Compound	Case	Functional	Remark	Result
a free-standing (001) film of 6 cation layers cut from polar orthorhombic (Pca21) Hf0.5Zr0.5O2	polar axis c, Hf and Zr in alternate planes, with 1 × (F⁻ added on the positive face and H⁺ added on the negative face) per 26 Å² cell	r²SCAN on r²SCAN+rVV10 geometries	not checked against measurements; rough, as the bare film leaves this phase	ΔE per surface charge pair added by HF uptake, vs. the bare slab (negative if favorable) -1.352 eV
t-HfO2 (110) slab in vacuum (P42/nmc, 6 cation layers)	indexing cell 3.6 Å × 3.6 Å × 5.2 Å, NH3 uptake of 1 per 26 Å² per side	LDA on r²SCAN+rVV10 geometries	not checked against measurements; the film left that phase as it relaxed, and what it became depends on the search; the bare film was held to its symmetry	E_ads per NH3 on the clean slab (negative if exothermic) -3.136 eV